First-principles data

At the r2SCAN level, P at the bcc Mo Σ11 (113)[1-10] symmetric tilt boundary (solute on the most highly compressed Mo site, 0.99 nm² of boundary per solute atom) (remark: this method missed its lab check) shows a dopant or impurity segregation energy, bulk Mo substitutional site as zero (negative if trapped) of -2.22 eV.
According to r2SCAN, Pd at the Mo/β-Si3N4 coincidence phase boundary, (110) plane of Mo against (0001) plane of β-Si3N4 (solute on the most compressed Mo site, one per 1.05 nm², 15:2 cell match, 19.5° rotation, Si3N4 strain 3.6% and 1.5%) (remark: not checked against measurements; an idealized interface, with no sites tried inside the Si3N4) has a dopant or impurity segregation energy, bulk Mo substitutional site as zero (negative if trapped) of -0.05 eV.
At the r2SCAN level, Mn solute atom at a CSL interface of Mo(110) and Ti(0001) (solute substituted into the most open Mo site, one per 1.05 nm², 15:14 surface cells matched, rotation angle 0.4°, Ti strains 1.4% and -0.6%) (remark: not checked against measurements; an idealized interface, with no sites tried inside the Ti; the partner has distorted) shows a dopant or impurity segregation energy, bulk Mo substitutional site as zero (negative if trapped) of -0.08 eV.